{"formula": "monoclinic TlAgMgCdSe4", "sg": "Pc", "xc": "HSE06", "calculated band gap [eV]": 1.17}
{"formula": "tetragonal Zr2N", "sg": "I41/amd", "case": "(105) surface plane", "xc": "r2SCAN", "vacuum work function [eV]": 2.82}
{"formula": "orthorhombic LaGdO3", "sg": "Pnma", "case": "(001) surface plane", "xc": "r2SCAN", "surface formation energy [J m-2]": 1.06}
{"formula": "orthorhombic Sr2Zn3In5", "sg": "Ibam", "case": "(021) surface plane", "xc": "r2SCAN", "vacuum work function [eV]": 3.76}
{"formula": "tetragonal ordered Cd0.5Zn0.5GeAs2", "sg": "I-42m", "xc": "HSE06", "volumetric mass density [g/cm³]": 5.37, "decomposition energy ΔE_d (compound minus competing phases) [meV per atom]": 57}
{"formula": "BiO2", "sg": "F-43m", "xc": "r2SCAN", "volumetric mass density [g/cm³]": 9.28, "decomposition energy ΔE_d (compound minus competing phases) [meV per atom]": 107, "E_coh per atom [eV/atom]": 3.65}
{"formula": "InGaTe2", "sg": "Pnma", "xc": "r2SCAN+rVV10", "volumetric mass density [g/cm³]": 5.54, "E_coh per atom [eV/atom]": 3.09}
{"formula": "hexagonal Rb2O2", "sg": "P-62m", "xc": "r2SCAN", "average volume per atom [A^3/atom]": 21.0}
{"formula": "triclinic Na2ZrSn2O7", "sg": "P-1", "xc": "r2SCAN+rVV10", "shear modulus of elasticity [GPa]": 35, "Young's modulus of elasticity [GPa]": 91}
{"formula": "trigonal Co2NiPt3", "sg": "P-3m1", "xc": "r2SCAN", "remark": "the magnetic order is undecided", "maximum local magnetic moment [μB]": 2.17, "magnetization [T]": 0.87, "absolute spin polarisation at the Fermi level [%]": 59, "energy change from FM to the most stable non-FM ordering [meV per magnetic atom]": 0.0}
{"formula": "orthorhombic AgSbS2", "sg": "Pnma", "lab value": "AgSbS2 (phase not stated): band gap = 1.72 eV", "xc": "HSE06", "calculated band gap [eV]": 2.02}
{"formula": "tetragonal LaNi2As2", "sg": "P4/nmm", "case": "(112) surface plane", "xc": "RPBE", "remark": "on (112), next to La and Ni", "RPBE energy barrier for dissociative chemisorption of CO2(g) [eV]": 0.54, "ΔE‡(CO2* dissociation, RPBE) [eV]": 1.23, "DFT-RPBE transition state energy for dissociative chemisorption of CO2 [eV]": 0.54}
{"formula": "orthorhombic Ti3BO", "sg": "Pmn21", "xc": "r2SCAN", "shear modulus of elasticity [GPa]": 132, "Young's modulus of elasticity [GPa]": 323}
{"formula": "monoclinic B2ONH", "sg": "C2/m", "xc": "HSE06", "calculated band gap [eV]": 6.24}
{"formula": "cubic Ti3Pt", "sg": "Pm-3n", "case": "double counting: fixed, kelvin: 600", "lab value": "Ti3Pt (A15, Pm-3n): band gap = 0 eV (a metal, no gap)", "xc": "r2SCAN+DMFT at 600 K with a fixed double counting, paramagnetic", "calculated paramagnetic-phase band gap from dynamical mean-field theory [eV]": 0.0, "m*/m_DFT from DMFT": 1.20}
{"formula": "hexagonal ScRe3Al6B2", "sg": "P6/mmm", "xc": "r2SCAN", "calculated band gap [eV]": 0.00}
{"formula": "trigonal Li2MgO2", "sg": "P-3m1", "xc": "HSE06", "calculated band gap [eV]": 6.81}
{"formula": "cubic Rh3Sn", "sg": "Pm-3m", "xc": "r2SCAN", "magnetic moment per atom [μB per atom]": 0.00}
{"formula": "cubic FeCoSi2", "sg": "Fm-3m", "case": "(110) surface plane", "xc": "r2SCAN", "remark": "on (110), next to Co", "dissociation barrier of adsorbed H2 (r2SCAN) [eV]": 0.24, "kinetic barrier to dissociative adsorption of H2 gas with the r2SCAN meta-GGA [eV]": 0.12, "E_TS for H2 dissociation in r2SCAN [eV]": 0.12}
{"formula": "AgSbO3", "sg": "Pn-3", "xc": "r2SCAN", "volumetric mass density [g/cm³]": 6.62, "decomposition energy ΔE_d (compound minus competing phases) [meV per atom]": 46, "E_coh per atom [eV/atom]": 3.86}
{"formula": "Ba3PdV4(PO4)8", "sg": "C2", "xc": "r2SCAN+U", "remark": "the magnetic order is undecided", "magnetic moment per atom [μB per atom]": 0.04}
{"formula": "monoclinic SrLa23V7BO48", "sg": "Pm", "xc": "HSE06", "volumetric mass density [g/cm³]": 5.81, "decomposition energy ΔE_d (compound minus competing phases) [meV per atom]": 66}
{"formula": "monoclinic ordered BeHf0.5Zr0.5Te", "sg": "P21/m", "case": "(001) surface plane", "xc": "r2SCAN+rVV10", "vacuum work function [eV]": 4.11}
{"formula": "hexagonal SrNi2In3", "sg": "P6/mmm", "case": "(10-10) surface plane, spin polarization neglected", "xc": "r2SCAN", "vacuum work function [eV]": 3.96}